First-principles data

1T-HfS2 (P-3m1), Ta on Hf's site; DD-RSH-CAM; distance between Ta and its nearest neighbor S in the +1 charge state 2.45 Å; magnitude of the Ta displacement from its lattice site for defect charge +1 0.01 Å; distance between Ta and its nearest neighbor S in the 0 charge state 2.46 Å; magnitude of the Ta displacement from its lattice site for defect charge 0 0.00 Å; distance between Ta and its nearest neighbor S in the -1 charge state 2.50 Å; magnitude of the Ta displacement from its lattice site for defect charge -1 0.00 Å
tungstenite (WS2) (No. 194), Ta incorporated on the W sublattice (Ta_W); DD-RSH-CAM; distance between Ta and its nearest neighbor S in the 0 charge state 2.42 Å; magnitude of the Ta displacement from its lattice site for defect charge 0 0.01 Å; distance between Ta and its nearest neighbor S in the -1 charge state 2.43 Å; magnitude of the Ta displacement from its lattice site for defect charge -1 0.02 Å
zinc-blende CdS, interstitial Ta (Ta_i); DD-RSH-CAM; distance between Ta and its nearest neighbor S in the +5 charge state 2.28 Å; distance between Ta and its nearest neighbor S in the +4 charge state 2.34 Å; distance between Ta and its nearest neighbor S in the +3 charge state 2.43 Å; distance between Ta and its nearest neighbor S in the +2 charge state 2.31 Å; distance between Ta and its nearest neighbor S in the +1 charge state 2.42 Å